bare W(110) slab, tetrakis(ethylmethylamido)hafnium adsorbed on a full inhibitor layer of 3-hexyne (bound by hexyne → C6H9* + ½ H2; 3.4 per nm²), A = 1.48 nm² per cell
functional: rev-vdW-DF2//r2SCAN+rVV10
remark: not checked against measurements
molecular adsorption energy (negative if bound): -0.72 eV